Simulation summary

Calculations on the gas-phase dissociative electron attachment e⁻ + Hf(NMe2)3(OiPr) → Hf(NMe2)3 + OiPr⁻ with PBE0-D3(BJ)//ωB97X-D3(BJ) (remark: not checked against measurements) yield a reaction threshold energy from thermochemistry at 0 K of 3.54 eV.
Calculations on the gas-phase reaction e + AlCl2(NCO) → NCO⁺ + AlCl2 + 2e with r²SCAN-D4//ωB97X-D3(BJ) (remark: not checked against measurements) yield a reaction threshold energy from thermochemistry at 0 K of 16.72 eV.
Calculations on the gas-phase dissociative electron attachment e⁻ + i-C3F7CN → (CF3)2CCN⁻ + F (parent molecule: heptafluoroisobutyronitrile) with B2GP-PLYP-D3(BJ)//ωB97X-D3(BJ) (remark: not checked against measurements) yield a reaction threshold energy from thermochemistry at 0 K of 0.46 eV.
Calculations on the I⁻ + GeHI⁺ ion-pair channel of gas-phase GeHI2 under electron impact with r²SCAN-D4//ωB97X-D3(BJ) (remark: not checked against measurements) yield a reaction threshold energy from thermochemistry at 0 K of 7.43 eV.
With PBE0-D3(BJ)//ωB97X-D3(BJ), we obtain for dissociative electron attachment to gas-phase GaH2(OH2) yielding H⁻ and GaH(OH2) (remark: not checked against measurements) a reaction threshold energy from thermochemistry at 0 K of 1.20 eV.
With B2GP-PLYP-D3(BJ)//ωB97X-D3(BJ), we obtain for dissociative electron attachment to gas-phase LuI2 yielding I⁻ and LuI (remark: not checked against measurements) a reaction threshold energy from thermochemistry at 0 K of 0.09 eV.
With ωB97M-V//ωB97X-D3(BJ), we obtain for dissociative electron attachment to gas-phase WH2Cl3 yielding Cl⁻ and WH2Cl2 (remark: not checked against measurements; a structure keeps a stray imaginary mode) a reaction threshold energy from thermochemistry at 0 K of -0.10 eV.
With r²SCAN-D4//ωB97X-D3(BJ), we obtain for I atom elimination from GeClI2 upon gas-phase electron capture to leave the GeClI⁻ anion (remark: not checked against measurements) a reaction threshold energy from thermochemistry at 0 K of -0.62 eV.
Calculations on the SH⁻ + CH2 fragmentation channel in DEA to gaseous CH2SH (parent molecule: sulfanylmethyl radical) with PBE0-D3(BJ)//ωB97X-D3(BJ) (remark: not checked against measurements) yield a reaction threshold energy from thermochemistry at 0 K of 1.68 eV.
With r²SCAN-D4//ωB97X-D3(BJ), we obtain for the gas-phase dissociative ionization e⁻ + Zr(SiH3)(OMe)3 → Zr(OMe)3⁺ + SiH3 + 2 e⁻ (remark: not checked against measurements) a reaction threshold energy from thermochemistry at 0 K of 8.35 eV.
With B2GP-PLYP-D3(BJ)//ωB97X-D3(BJ), we obtain for the gas-phase dissociative electron attachment e⁻ + Pt(MeCp)Me3 → PtMe3 + MeCp⁻ (remark: not checked against measurements) a reaction threshold energy from thermochemistry at 0 K of 1.86 eV.
Calculations on the gas-phase reaction e + AsH(SiH3) → SiH3⁺ + AsH + 2e with PBE0-D3(BJ)//ωB97X-D3(BJ) (remark: not checked against measurements) yield a reaction threshold energy from thermochemistry at 0 K of 10.82 eV.
With CCSD(T)//ωB97X-D3(BJ), we obtain for Cl atom elimination from SiHFClI upon gas-phase electron capture to leave the SiHFI⁻ anion (remark: not checked against measurements) a reaction threshold energy from thermochemistry at 0 K of 2.36 eV.
With B2GP-PLYP-D3(BJ)//ωB97X-D3(BJ), we obtain for the gas-phase dissociative electron attachment e⁻ + tBuCOOH → (CH3)3CCO⁻ + OH (parent molecule: pivalic acid) (remark: not checked against measurements) a reaction threshold energy from thermochemistry at 0 K of 4.16 eV.
Calculations on dissociative electron attachment to gas-phase Li(OH) giving OH⁻ and Li with CCSD(T)//ωB97X-D3(BJ) (remark: not checked against measurements) yield a reaction threshold energy from thermochemistry at 0 K of 2.65 eV.
With PBE0-D3(BJ)//ωB97X-D3(BJ), we obtain for the gas-phase dissociative ionization e⁻ + MoSF4 → MoSF3 + F⁺ + 2 e⁻ (remark: not checked against measurements) a reaction threshold energy from thermochemistry at 0 K of 21.73 eV.
Calculations on the gas-phase dissociative electron attachment e⁻ + YCl2(NEtMe) → YCl(NEtMe) + Cl⁻ with r²SCAN-D4//ωB97X-D3(BJ) (remark: not checked against measurements) yield a reaction threshold energy from thermochemistry at 0 K of 1.78 eV.
Calculations on the gas-phase dissociative electron attachment e⁻ + thd → (CH3)3CCCHC(O)C(CH3)3⁻ + O (parent molecule: the neutral radical of the 2,2,6,6-tetramethyl-3,5-heptanedionato ligand) with B2GP-PLYP-D3(BJ)//ωB97X-D3(BJ) (remark: not checked against measurements) yield a reaction threshold energy from thermochemistry at 0 K of 3.78 eV.
Calculations on the gas-phase dissociative ionization e⁻ + V(O)Me3 → VMe3 + O⁺ + 2 e⁻ with r²SCAN-D4//ωB97X-D3(BJ) (remark: not checked against measurements) yield a reaction threshold energy from thermochemistry at 0 K of 20.82 eV.
With CCSD(T)//ωB97X-D3(BJ), we obtain for the ionizing collision of an electron with a free SiH3 molecule producing SiH2 + H⁺ + 2e (remark: not checked against measurements) a reaction threshold energy from thermochemistry at 0 K of 16.53 eV.
With PBE0-D3(BJ)//ωB97X-D3(BJ), we obtain for the gas-phase dissociative ionization e⁻ + Si(OMe)2(OtBu) → Si(OMe)(OtBu) + OCH3⁺ (rearranged) + 2 e⁻ (remark: not checked against measurements) a reaction threshold energy from thermochemistry at 0 K of 10.17 eV.
With PBE0-D3(BJ)//ωB97X-D3(BJ), we obtain for the gas-phase electron-impact dissociative ionization LuH + e⁻ → H⁺ + Lu + 2e⁻ (remark: not checked against measurements; includes a large, rough spin-orbit shift; an atom's spin-orbit lowering may be too small) a reaction threshold energy from thermochemistry at 0 K of 16.59 eV.
Calculations on the F⁻ + SiFCl2⁺ ion-pair channel of gas-phase SiF2Cl2 under electron impact with PBE0-D3(BJ)//ωB97X-D3(BJ) (remark: not checked against measurements) yield a reaction threshold energy from thermochemistry at 0 K of 11.52 eV.
With r²SCAN-D4//ωB97X-D3(BJ), we obtain for the gas-phase dissociative electron attachment e⁻ + MeNH2 → NHMe + H⁻ (parent molecule: methylamine) (remark: not checked against measurements) a reaction threshold energy from thermochemistry at 0 K of 3.29 eV.
With ωB97M-V//ωB97X-D3(BJ), we obtain for the gas-phase dissociative ionization e⁻ + Al(iPr)Cl2 → Al(iPr)Cl + Cl⁺ + 2 e⁻ (remark: not checked against measurements) a reaction threshold energy from thermochemistry at 0 K of 18.11 eV.
With r²SCAN-D4//ωB97X-D3(BJ), we obtain for dissociative electron attachment to gas-phase HfOBr yielding Br⁻ and HfO (remark: not checked against measurements) a reaction threshold energy from thermochemistry at 0 K of 0.80 eV.
Calculations on dissociative electron ionisation of an isolated GaF(NH2) molecule into Ga(NH2)⁺, atomic fluorine and 2 outgoing electrons with B2GP-PLYP-D3(BJ)//ωB97X-D3(BJ) (remark: not checked against measurements) yield a reaction threshold energy from thermochemistry at 0 K of 12.03 eV.
Calculations on the gas-phase dissociative ionization e⁻ + AlMe2(tBu) → AlMe(tBu) + CH3⁺ + 2 e⁻ with B2GP-PLYP-D3(BJ)//ωB97X-D3(BJ) (remark: not checked against measurements) yield a reaction threshold energy from thermochemistry at 0 K of 13.20 eV.
Calculations on F atom elimination from CFClBr2 upon gas-phase electron capture to leave the CClBr2⁻ anion with B2GP-PLYP-D3(BJ)//ωB97X-D3(BJ) (remark: not checked against measurements) yield a reaction threshold energy from thermochemistry at 0 K of 2.18 eV.
Calculations on the gas-phase dissociative electron attachment e⁻ + InCl2(NEt2) → InCl(NEt2) + Cl⁻ with ωB97M-V//ωB97X-D3(BJ) (remark: not checked against measurements) yield a reaction threshold energy from thermochemistry at 0 K of 0.13 eV.
Calculations on dissociative electron ionisation of an isolated CdCl2 molecule into CdCl⁺, atomic chlorine and 2 outgoing electrons with B2GP-PLYP-D3(BJ)//ωB97X-D3(BJ) (remark: not checked against measurements) yield a reaction threshold energy from thermochemistry at 0 K of 12.47 eV.
With CCSD(T)//ωB97X-D3(BJ), we obtain for the gas-phase ion-pair formation e⁻ + Si(O)MeCl → Si(O)Me⁺ + Cl⁻ + e⁻ (remark: not checked against measurements) a reaction threshold energy from thermochemistry at 0 K of 9.16 eV.